GFN1-xTB (tight binding) gives cubic ordered Al<sub>0.75</sub>Ga<sub>0.25</sub>P (space group P-43m) an energy of mixing from AlP and GaP in the F-43m structure of -35.34 meV/atom.

GFN1-xTB (tight binding) predicts that AlGa3P4 (space group P-43m) has an energy of mixing from AlP and GaP in the F-43m structure of -34.49 meV/atom.